Compound; Case; Functional; Remark; Result
aqueous reaction of water with the SiCN model cluster Si(NH2)3-N(CH3)SiH3 that breaks the Si–N bond; microsolvated by 3 additional waters, in pure water, associative channel; ωB97M-V/C-PCM//B3LYP-D4; this method missed its lab check; "Gibbs energy ΔG of transition state 2 (transfer of hydrogen) relative to the infinitely separated reactants at 25 °C 35.5 kJ mol⁻¹; free energy of intermediate 2 (an adduct) with respect to the isolated reactants at 25 °C 11.4 kJ mol⁻¹; TS3 free energy referenced to the free reactants (Si-O bond making, 25 °C) 63.3 kJ mol⁻¹"
aqueous cleavage of the Si-O bond of Si(CH3)2-O in the ring Si(CH3)2O(SiH2O) (a cluster model of a low-k organosilicate) by HF with H3O⁺; with 3 extra water molecules treated explicitly, 1 mol L⁻¹ preassembled etchant, via an associative pathway; r2SCAN-D4/SMD//B3LYP-D4; "this method missed its lab check; in ωB97M-V/SMD it lies below a neighboring minimum, so is no barrier from that side"; Gibbs energy ΔG of transition state 2 (transfer of hydrogen) relative to the infinitely separated reactants at 25 °C 29.8 kJ mol⁻¹
aqueous cleavage of the Si-Si bond of SiH-Si at a corner of a ten-atom cage cut from silicon and capped with H, as on a (111) face (a cluster model of silicon) by water (helped by H3PO4); extra explicit waters: 3, etchant: 1 M, mechanism: associative; LC-ωPBE-D3(BJ)/SMD//B3LYP-D4; "this method missed its lab check; in ωB97M-V/SMD it lies below a neighboring minimum, so is no barrier from that side"; "ΔG(separated reactants → TS2) for Si–Si bond cleavage at 25 °C 156.8 kJ mol⁻¹; TS3 Gibbs energy vs. free reactants (2 H transfers, 25 °C) 145.8 kJ mol⁻¹"
Si-Si scission by F⁻(aq) (Si model cluster: SiH2(SiH3)-SiH3); extra explicit waters: 2, etchant: 1 M, mechanism: associative; DLPNO-CCSD(T)/CBS//B3LYP-D4 plus ωB97M-V/SMD solvation; "this method missed its lab check; no saddle was found, so a constrained structure stands in for it"; ΔG(separated reactants → TS2) for Si–Si bond cleavage at 25 °C 88.1 kJ mol⁻¹
aqueous hydrolysis of the Si-O bond joining Si(CH2Cl)(CH3)2 and OSiH3 in a silylated-oxide or low-k-film cluster model, with water as the only reagent; microsolvated by 3 additional waters, in pure water, associative channel; PBE0-D3(BJ)/SMD//B3LYP-D4; "this method missed its lab check; in ωB97M-V/SMD it lies below a neighboring minimum, so is no barrier from that side"; Gibbs energy ΔG of transition state 2 (transfer of hydrogen) relative to the infinitely separated reactants at 25 °C 119.6 kJ mol⁻¹
aqueous cleavage of the Si-O bond of Si(OH)3-OGe(OH)3 (a cluster model of SiGe's oxide) by HF2⁻ with NH4⁺; with 3 extra water molecules treated explicitly, 1 mol L⁻¹ preassembled etchant, via an associative pathway; ωB97M-V/C-PCM//B3LYP-D4; "this method missed its lab check; in ωB97M-V/SMD it lies below a neighboring minimum, so is no barrier from that side"; "Gibbs energy ΔG of transition state 2 (transfer of hydrogen) relative to the infinitely separated reactants at 25 °C 27.1 kJ mol⁻¹; ΔG(TS3, Si–O cleavage) vs. separated reactants at 25 °C 29.0 kJ mol⁻¹"
the aqueous cleavage of the Si-Ge bond of SiH-Ge at a corner of a ten-atom cage cut from silicon and capped with H, as on a (111) face, with Si elsewhere (a cluster model of SiGe) by HF; 3 further explicit waters, etchant at 1 mol/L, associative path; ωB97M-V/SMD//B3LYP-D4; "this method missed its lab check; no saddle was found, so a constrained structure stands in for it"; relative free energy of TS2 at 25 °C (Si-Ge cleavage, separated reactants taken as zero) 111.9 kJ mol⁻¹